Simulation summary

BLYP predicts that trigonal InGa3Al2P6 [P3m1, #156] has a ΔH_f of -0.5 eV per atom.

DFT-PBEsol gives monoclinic SbTeS [C2/m, #12] a lowest ω_opt(Γ) (< 0 if imaginary) of 39.02 cm-1.

HSE06+D3(BJ) gives CuCl3 [C2/m] a magnetization M of 0.0 μ_B/atom.

r2SCAN+SOC predicts that tetragonal Ta2Co [I4/mcm, #140] ((110)-plane biaxial strain: +2%, cell clamped out of plane) has a computed bandgap of 0.0 eV. In experiments on unstrained Ta2Co (C16, I4/mcm), the band gap is 0 eV (a metal, no gap).

DFT-r2SCAN gives FeRhSi2 [P4/mmm] a cell volume per atom of 12 Å³ per atom.

r2SCAN+rVV10 gives monoclinic ordered Sn0.1Si0.3Ge0.6 [Cm, #8] a computed bandgap of 0.5 eV.

DFT-HSE06 gives tetragonal Mo3Rh2Pt [P4/mmm, #123] (remark: without LO-TO splitting) a maximum zone-center phonon frequency (no LO-TO splitting) of 245 cm-1.

MACE-MPA-0 (machine-learned potential) predicts that rhombohedral Pb3Sn2SeTe4 [R-3m, #166] has a bulk elastic modulus of 38 GPa.

PET-OMat-S (machine-learned potential) gives cubic ordered Ga0.25Al0.75N [P-43m, #215] (under an applied pressure of 10 GPa) a cell volume per atom of 10 Å³ per atom.

rev-vdW-DF2 gives tetragonal AuGaTe2 [I-42d, #122] a lowest ω_opt(Γ) (< 0 if imaginary) of -32.68 cm-1.

DFT-PBEsol predicts that triclinic AgSnF3 [P1, #1] has a computed bandgap of 1.5 eV.

rev-vdW-DF2 predicts that trigonal LiIrS2 [P-3m1, #164] has an elastic tensor component C13 of 38.72 GPa, an elastic tensor component C33 of 89.29 GPa, an elastic tensor component C44 of 32.65 GPa, a Poisson's ratio (Hill) of 0.259, a longitudinal sound velocity v_l (polycrystalline) of 4.493 km s⁻¹ and a shear sound speed (polycrystalline) of 2.564 km s⁻¹.

DFT-PBEsol predicts that orthorhombic LaIrNi [Imma, #74] has a longitudinal sound velocity v_l (polycrystalline) of 4.189 km s⁻¹, a shear sound speed (polycrystalline) of 1.972 km s⁻¹ and an elastic Debye temperature θ_D of 256.3 K.

DFT-r2SCAN gives beta-BeO (ε_biax = +2.4% in the (100) plane) a cell length c of 2.750 Å, a crystallographic density D_x of 2.820 g/cm3, a mean nearest-neighbor separation of 1.639 Å, a shortest O–X distance (X in the first shell) of 1.639 Å, a largest O–ligand distance in the first coordination shell of 1.701 Å and a strain component in the direction normal to (100) of -1.644 %. Experiment gives unstrained BeO (rutile, P42/mnm) a density of 2.69 g/cm³ (high-temperature form, above about 2050 C). Experiment gives unstrained BeO (tetragonal, rutile-like, P42/mnm) c = 2.74 Å (high-temperature phase, above 2050-2150 C).

PET-MAD-S 1.6 (machine-learned potential) predicts that monoclinic BaSrCa2Au4Zn4 [C2/m, #12] has a bulk elastic modulus of 44 GPa.

PET-OMat-S (machine-learned potential) gives tetragonal HfNb2Au [P4/mmm, #123] an elastic tensor component C11 of 186.0 GPa, an elastic tensor component C12 of 85.31 GPa, an elastic tensor component C13 of 137.5 GPa, an elastic tensor component C33 of 183.9 GPa and an elastic tensor component C44 of 61.10 GPa.

DFT (LDA) predicts that monoclinic ordered Sn2.5Ge0.5C2 [Cm, #8] has a mean density of states in a window of roughly ±0.2 eV centred on E_F of 0.071 states/eV per atom.

DFT-PBEsol predicts that orthorhombic CsRbIBr [Imm2, #44] has a longitudinal sound velocity v_l (polycrystalline) of 2.176 km s⁻¹, a shear sound speed (polycrystalline) of 1.155 km s⁻¹ and an elastic Debye temperature θ_D of 106.3 K.

PET-OMAD-S (machine-learned potential) gives tetragonal AuIn [I41/amd, #141] a cell volume per atom of 20 Å³ per atom.

DFT (LDA) gives CsCl-type RuAl (ε_biax = +0.5% in the (110) plane) a mean density of states in a window of roughly ±0.2 eV centred on E_F of 0.765 states/eV per atom, a Fermi velocity averaged over the Fermi surface of 5.755 10⁵ m/s, a directionally averaged bare plasma frequency of 7.939 eV, a bulk resistivity × MFP, directional mean of 5.503 10⁻¹⁶ Ω m², a strain energy of 0.858 meV/atom and a mean in-plane normal stress in the tension-positive convention of 2.181 GPa.

PBEsol+SOC predicts that NbAu2 [P6/mmm] has a mean density of states in a window of roughly ±0.2 eV centred on E_F of 0.322 states/eV per atom and a Fermi velocity averaged over the Fermi surface of 6.037 10⁵ m/s.

SG4 gives orthorhombic BeCd3Se2Te2 [Fmm2, #42] a longitudinal sound velocity v_l (polycrystalline) of 3.637 km s⁻¹, a shear sound speed (polycrystalline) of 1.806 km s⁻¹ and an elastic Debye temperature θ_D of 199.7 K.

DFT (LDA) gives tetragonal SrNiSiN [P4/nmm, #129] a mean density of states in a window of roughly ±0.2 eV centred on E_F of 0.366 states/eV per atom.

DFT-HSE06 gives hexagonal W3N [P6322, #182] a lowest ω_opt(Γ) (< 0 if imaginary) of 110.6 cm-1.